SiO2, film with its surfaces parallel to the (0001) planes, about 7 Å thick; HSE06@PBE; calculated energy band gap: 5.53 eV